Simulation summary

At the HSE06 on r²SCAN geometries level, an In atom (neighbours O at 2.19, 2.20, 2.21, 2.22, 2.24 and 2.33 Å; nearest metal Zn at 3.02 Å; 4.65 Å from the defect) at an O vacancy (charge +1; the missing O was bonded to 3 In and 1 Zn; nearest metals In at 2.2 Å, In at 2.2 Å, Zn at 2.7 Å, In at 2.8 Å and Zn at 3.7 Å) in amorphous In-Ga-Zn-O (In:Ga:Zn = 10:1:1) (remark: a learned potential made the glass; this form is never the stable one in HSE06) shows a net s spin on the atom (in its PAW sphere) of 0.005 electrons, a net p spin on the atom (in its PAW sphere) of 0.004 electrons and a net d spin on the atom (in its PAW sphere) of 0.002 electrons.

According to transition-state theory on optB88-vdW//r²SCAN+rVV10, RuO4 adsorbed on bare tetragonal W2N(001), of the β-Mo2N type (10 Pa gas pressure, 1.46 nm² cell) (remark: not checked against measurements; its electronic state is in doubt; the slab has a lower form) has a log10 of the equilibrium fractional coverage by the intact molecule, ignoring reactions (250 °C) of 0.0.

According to transition-state theory with Eckart tunneling on ωB97M-V//ωB97X-D3(BJ), the gas-phase abstraction Mo(PhEt)2 + H → Mo(cyclo[C(CHCH3)CHCHCHCHCH])(PhEt) + H2 (PhEt: ethylbenzene) (remark: not checked against measurements) has a log10 of the rate constant in cm³ molecule⁻¹ s⁻¹ (100 °C, high-pressure limit) of -13.7, a log10 of the rate constant in cm³ molecule⁻¹ s⁻¹ (200 °C, high-pressure limit) of -13.0, a log10 of the rate constant in cm³ molecule⁻¹ s⁻¹ (300 °C, high-pressure limit) of -12.5 and a log10 of the rate constant in cm³ molecule⁻¹ s⁻¹ (400 °C, high-pressure limit) of -12.1.

According to CCSD(T)//PBE0-D3(BJ), the gas-phase reaction RuCp(dmpd) + NH3 → Ru(dmpd)(NH2) + CpH (dmpd: 2,4-dimethylpentadienyl) (remark: not checked against measurements; the saddle lies below the separated products; the barrier from the reactants' complex may be much higher) has an activation enthalpy at 298 K (one step, from separated reactants) of 190.4 kJ/mol.

At the r²SCAN+rVV10 level, WZ GaN(0001) between (0001)-oriented hafnium plates with no voltage across them (8 cation planes thick, hcp Hf strained to fit the film, single domain, planes counted from the interface that the polarization points away from) (remark: not checked against measurements; an interface reacted) shows an out-of-plane polar cation-anion offset in cation plane 1 of 3.39 Å, an out-of-plane polar cation-anion offset in cation plane 2 of 0.64 Å, an out-of-plane polar cation-anion offset in cation plane 3 of 0.65 Å, an out-of-plane polar cation-anion offset in cation plane 4 of 0.65 Å, an out-of-plane polar cation-anion offset in cation plane 5 of 0.65 Å and an out-of-plane polar cation-anion offset in cation plane 6 of 0.65 Å.

According to rev-vdW-DF2, SiI2N(C(CH3)(NCH3))(CH3) adsorbed on Ni/Si-terminated NiSi(010) (axes b < a < c) has a net Bader charge on the adsorbate of -1.45 e, a work function change on adsorption (one adsorbate per 1.16 nm²) of -0.41 eV and a highest harmonic wavenumber of the adsorbate of 3037 cm-1.

At the PBE0-D3(BJ) level, the gas-phase reaction MoOF3 + H2 → Mo(O)HF2 + HF shows a magnitude of the transition state's imaginary frequency of 905 cm-1, a H-H distance in the transition state (breaking bond) of 1.076 Å, a Mo-F distance in the transition state (breaking bond) of 2.103 Å, a F-H distance in the transition state (forming bond) of 1.141 Å and a Mo-H distance in the transition state (forming bond) of 1.851 Å.

According to r²SCAN+rVV10, a bilayer of α-In2Se3-type In2S3 (fourfold side down) with its upper layer shifted 7/12 of the cell's long diagonal from AbBcA AcCbA stacking (sites lettered from the bottom, anions in capitals, AbBcA BaAcB is at 1/3) (remark: not checked against measurements; rough, as the gap is nearly or fully closed; a layer's own planes slip at some shifts, so it may keep its form only by symmetry) has an energy relative to AbBcA BaAcB stacking of 11.82 meV per unit cell, an interlayer spacing between the facing atomic planes of 3.068 Å and an electrostatic potential step (vacuum above minus below) of -3164.5 mV.

According to ωB97M-V//ωB97X-D3(BJ), the reaction MoOCl(g) + e⁻ → MoO(g) + Cl⁻(g) (remark: not checked against measurements) has a thermochemical threshold energy at 0 K of 1.15 eV.

According to r²SCAN+rVV10, polar orthorhombic Hf0.5Zr0.5O2 (space group 29) with a cation-site Ti fraction of 12.5% ((111) film, 0% epitaxial strain, one Hf14Zr14Ti4O64 SQS supercell) has a density of 7.867 g/cm³ and an effective polar phonon frequency of 288 cm-1.

According to PBEsol on HSE06 geometries, interstitial silver (Ag_i) in α-quartz SiO2 (P3_221) (charge 0, spin 1/2, about C2 symmetry, nucleus: O with 2 Si at 1.61 to 1.71 Å, 2.58 Å from the atom with the most spin, mean of 2 alike) (remark: this charge is never the stable one) has an isotropic ¹⁷O hyperfine coupling a of -98.6 MHz, an axial ¹⁷O hyperfine coupling b (A∥ = a + 2b) of -21.0 MHz, a quadrupole coupling eQVzz/h of ¹⁷O of -4.62 MHz and a net spin on the atom (in its Voronoi cell) of 0.141 electrons.

At the LAK on r²SCAN geometries level, the nearest metal to an H on metal at an O vacancy holding one H (charge +1) in InGaZnO4 quenched into the amorphous state at 270 K ps⁻¹ (remark: such values missed their lab check; a learned potential made the glass; some sites include a lasting rearrangement of the glass) shows a size of the quadrupole coupling C_Q of ⁶⁷Zn (mean over 8 sites where that is Zn) of 15.9 MHz, a size of the quadrupole coupling C_Q of ⁶⁷Zn (lowest of 8 sites where that is Zn) of 10.8 MHz, a size of the quadrupole coupling C_Q of ⁶⁷Zn (highest of 8 sites where that is Zn) of 25.7 MHz, a scatter (1σ) of the size of the quadrupole coupling C_Q of ⁶⁷Zn (over 8 sites where that is Zn) of 5.1 MHz, a size of the quadrupole coupling C_Q of ⁷¹Ga (mean over 14 sites where that is Ga) of 16.7 MHz and a size of the quadrupole coupling C_Q of ⁷¹Ga (lowest of 14 sites where that is Ga) of 4.7 MHz.

At the r²SCAN+rVV10 level, a lone Na atom on free-standing graphene with a triangular tetravacancy (central C and its three neighbours missing) singly H-terminated at its 6 rim sites (relaxed adsorbed position, 74 atoms per periodic cell of the sheet) shows a work function (on the atom's side) of 3.47 eV.

At the r2SCAN level, an In atom (bonded to 6 O; to 5 O without the defect; 2.82 Å from the defect) at interstitial H (charge -1; as a hydroxyl; nearest metals In at 2.6 Å, In at 2.8 Å, In at 2.8 Å, In at 2.9 Å and Ga at 3.0 Å) in a-In-Ga-O (cation ratio In:Ga = 3:1) (remark: such values missed their lab check, which had only other elements; a learned potential made the glass; the structure isn't a minimum in HSE06; it may ionize in a larger cell; metals trap two of the electrons, and in HSE06 such forms are almost never as stable as charge +1; includes a lasting rearrangement of the glass) shows a quadrupole coupling C_Q of ¹¹⁵In of -53 MHz and a field-gradient asymmetry η of 0.57.

At the r²SCAN + a Boltzmann-Landauer line model level, a polycrystalline CsCl-type IrAl interconnect line with no liner (trench twice as deep as wide, 295 K, diffuse (p = 0) walls, grain length equal to conductor width) (remark: not checked against measurements; some of the line model's inputs missed their lab checks; the functionals differ widely on the bulk resistivity; the grain boundaries' resistance may not be converged) shows a resistance per length (8 nm wide trench) of 10400 Ω/μm, a resistance per length (10 nm wide trench) of 5370 Ω/μm, a resistance per length (15 nm wide trench) of 1630 Ω/μm, a resistance per length (20 nm wide trench) of 703 Ω/μm and a resistance per length (50 nm wide trench) of 49.8 Ω/μm.

According to ωB97M-V/SMD//B3LYP-D4 with no outer waters, the aqueous conversion of [Zr(O2)2(H2O)4] (distorted dodecahedral, singlet, ligand bound by 4 O) to [Zr(HO2)(O2)(OH)(H2O)2] (pentagonal bipyramidal, singlet, ligand bound by 3 O and 1 OH, protonated at coordinated O) (balanced by liquid water; ligand, in any protonation state: peroxide) (remark: not checked against measurements) has a standard Gibbs energy change at 25 °C of 4.7 kJ/mol.

According to ωB97M-V without VV10//ωB97X-D3(BJ), gaseous TiCl3(StBu) (name: (tert-butanethiolato)trichlorotitanium) (remark: not checked against measurements) has a mean static electronic polarizability of 22.8 Å³.

According to ωB97M(2)//PBE0-D3(BJ), the gas-phase reaction BiMe2(NCO) → BiMe2 + NCO (remark: not checked against measurements) has a bond dissociation enthalpy at 298 K of 317.5 kJ/mol.

At the PBEsol ΔSCF on r²SCAN+rVV10 geometries level, a surface N atom (bonded to 3 H and Al; donating an H bond to N, donating an H bond to S; 0.1 Å above the adsorbate-free surface's top heavy atom) beside reacted H2S (split into SH (with no bond to the surface) and H (on N)) on AlN(10-10), with one NH2 on each top Al and one H on each top N (coverage 1.08 per nm²) (remark: its lab check passed, but had no case like this; other products may be lower) shows a core-level N 1s binding energy (from the vacuum level of the adsorbate-free surface, calibrated to one measured line) of 403.70 eV and a core-level N 1s binding-energy shift (relative to the substrate's own line) of 2.76 eV.

According to PBEsol (partly with r²SCAN force constants) + T-matrix and Boltzmann transport, titanium incorporated on the gallium sublattice (Ti_Ga) in GaP (q = +1, without phonon-carrier scattering) (remark: the same calculation in r2SCAN missed its lab check on dopants that give free carriers; the defect's scattering is probably a little low; from a small supercell, whose images affect the defect strongly) has a lattice thermal conductivity at 300 K (1e17 defects/cm³) of 96.7 W/(m K), a lattice thermal conductivity at 300 K (1e18 defects/cm³) of 94.3 W/(m K), a lattice thermal conductivity at 300 K (1e19 defects/cm³) of 78.2 W/(m K), a lattice thermal conductivity at 300 K (1e20 defects/cm³) of 41.2 W/(m K) and a lattice thermal conductivity at 300 K (1e21 defects/cm³) of 16.5 W/(m K).

At the r2SCAN level, O-vacancy defect near the interface of an amorphous Al2O3 film on amorphous In3GaZn2O8 (at a depth of 2.0 Å in amorphous Al2O3 from interface 1, with 2 Al and 1 In nearest neighbors) (remark: one site in one model; one charge is only metastable; includes a wider rearrangement of the stack; not converged with the cell's size; the same calculation in HSE06 missed its lab check) shows a transition level above valence band of amorphous In3GaZn2O8 (+1/0) of 1.39 eV.

At the PW6B95-D3(BJ)//ωB97X-D3(BJ) level, an intermediate in the gas-phase ligand metathesis Pt(CH2CHCH2)2 + AlCl3 → Pt(CH2CHCH2)Cl + Al(CH2CHCH2)Cl2 (singlet state, old and new bonds both present) (remark: not checked against measurements) shows an enthalpy at 298 K relative to the separated reactants of -102.3 kJ/mol.

At the r²SCAN+rVV10 level, the reaction N2H4 → NH2* + NH2* (dissociative adsorption) on bare Mo(110) (1.12 nm² cell) shows a N-N distance at the transition state (a bond that the reaction breaks) of 1.81 Å and a lower bound on the transition state's imaginary frequency of 606 cm-1.

At the LAK on r²SCAN geometries level, an O atom (bonded to 2 Ga and 1 Zn; 3.88 Å from the defect) at interstitial H (charge +1; as a hydroxyl; nearest metals Ga at 2.3 Å, Zn at 2.4 Å, Zn at 2.7 Å, Zn at 2.7 Å and Ga at 3.2 Å) in amorphous In-Ga-Zn oxide (In:Ga:Zn = 1:3:2) (remark: such values missed their lab check; a learned potential made the glass) shows a quadrupole coupling C_Q of ¹⁷O of 4.32 MHz.